DFT results

| formula | space group | system | functional | remark | result | expt. |
|---|---|---|---|---|---|---|
| Pt3Au2Cu | C2/m | (100) surface, 12.9 Å film | BLYP | doubtful | near-Fermi-level density of states (DOS, window half-width ≈ 0.2 eV) 0.588 states/eV per atom | - |
| ordered CdTe₀.₇₅Se₀.₂₅ | P-43m | - | revPBE+D3(BJ) | - | elastic Debye temperature θD 148.0 K | - |
| TaWAs₂ (tantalum tungsten arsenide) | Pmm2 | niobium dopant on a tantalum site (Nb_Ta), with 12.5% niobium | TPSS | - | near-Fermi-level density of states (DOS, window half-width ≈ 0.4 eV) 0.406 states/eV per atom | - |
| Lu | P6₃/mmc | - | GGA-PBE | - | near-Fermi-level density of states (DOS, window half-width ≈ 0.2 eV) 1.732 states/eV per atom; average vF 2.913 10⁵ m/s | - |
| ilmenite-type TiCoO₃ | - | - | rSCAN | doubtful: it includes the strain energy of another functional's geometry | E_form -2.51 eV atom⁻¹ | formation enthalpy = -1207.5 kJ/mol (trigonal, 298 K) |
| CoCu3 | Pm-3m | (111) surface, 4.1 Å film | revPBE | - | calculated electronic band gap 0.00 eV | - |
| SnGeSe2 | Pmc21 | sheet, 1 layer | r2SCAN+rVV10 | doubtful | ionization potential 4.89 eV | - |
| (101) tetragonal YBa₂Cu₃O₆ surface | - | film thickness 7.4 Å | GGA-PBE | - | surface energy σ 0.78 J/m² | - |